First-principles data

## Mg2Zn4Se4TeS (Cm)
DFT (PBEsol) results
onset of strong absorption (10 per μm): 2.946 eV
reflectance at 589 nm: 23.33 %
refractive index at 589 nm: 2.857
extinction coefficient at 589 nm: 0.173
refractive index at 193 nm: 2.045
extinction coefficient at 193 nm: 1.994

## ordered LaBiO2I1.5Br0.5 (I4mm)
evGW0@r2SCAN results
onset of strong absorption (10 per μm): 4.585 eV
reflectance at 589 nm: 15.64 %
refractive index at 589 nm: 2.308
extinction coefficient at 589 nm: 0.000
refractive index at 193 nm: 2.950
extinction coefficient at 193 nm: 1.494